Formula  Space group  Method  Crystal density [g/cm^3]  Energy above the lowest-energy combination of other phases [meV per atom]  Cohesive energy [eV/atom]  lab value
LiCrS$_2$  I4$_1$/amd, no. 141  r2SCAN  3.25  128  3.91  LiCrS2 (ordered NiAs type, P-3m1): density 3.26 g/cm³ (X-ray density, X-ray diffraction)
MnSr$_2$LiH$_6$  #166  r²SCAN+rVV10  3.89  27  2.81  -